First-principles data

adsorbate-free (111) surface of CoSi2 with Si/Co/Si as its top three atomic layers, Cl atom (bonded to Si and Co of the surface) of adsorbed atomic Cl, θ = 0.91 nm⁻²
functional: PBEsol ΔSCF on r2SCAN+rVV10 geometries
remark: its lab check passed, but had no case like this
core-level Cl 2p3/2 binding energy (from the Fermi level, calibrated to one measured line): 198.87 eV

a-In-Zn-O (cation ratio In:Zn = 1:5), O atom (bonded to 1 In and 4 Zn; 3.38 Å from the defect) at an O vacancy (charge +2; the missing O was bonded to 4 Zn; nearest metals Zn at 1.9 Å, Zn at 2.0 Å, Zn at 2.1 Å, Zn at 2.5 Å and Zn at 2.9 Å)
functional: HSE06 on r2SCAN geometries
remark: such values missed their lab check; a learned potential made the glass; the sign means little, as η is near 1
quadrupole coupling C_Q of ¹⁷O: 2.54 MHz

Cu(111) with subsurface interstitial Cl, 2.0 × 10¹⁴ Cl atoms/cm², most stable position in the 2.15–4.3 Å depth range
functional: rev-vdW-DF2
remark: a whole plane shifted sideways, so it may depend on the slab's size; metastable, as a structure with a displaced host atom lies lower
vibrational frequency of Cl in the fixed host (lowest of three modes): 181 cm⁻¹
vibrational frequency of Cl in the fixed host (middle of three modes): 182 cm⁻¹
vibrational frequency of Cl in the fixed host (highest of three modes): 219 cm⁻¹

H-terminated Si(001)-(2×1) except at the reaction site, reaction B2H6(g) → BH3* + BH3(g) (dissociative adsorption) at the two atoms of one dimer (bare Ge and bare Ge), surface cell area 2.36 nm²
functional: HSE06-D3(BJ)//r2SCAN+rVV10
remark: r2SCAN+rVV10 missed its lab check on barriers; the products lie above the transition state; the saddle covers only part of the step
activation barrier (from the adsorbed state): 0.48 eV
transition-state energy (relative to the separated reactants): 0.06 eV
overall barrier (largest rise from any state to a later one, desorption included): 0.95 eV